First-principles data

Compound  Symmetry  System  Functional  Remark  Isotropic HFCC for ¹³C [MHz]  ¹³C anisotropic hyperfine parameter b (A∥ = a + 2b) [MHz]  net unpaired spin inside the atomic Voronoi polyhedron [electrons]
4H-SiC  P63mc  Mg on Si's site next to Sc on Si's site, 4H polytype, charge 0, spin 3/2, on the hexagonal site of Si and the quasi-cubic site of Si, about Cs symmetry, nucleus: C with 3 Si at 1.88 to 1.89 Å and 1 Mg at 2.12 Å, 3.55 Å from the atom with the most spin  PBEsol on HSE06 geometries  the ground state is unsure  8.93  10.3  0.360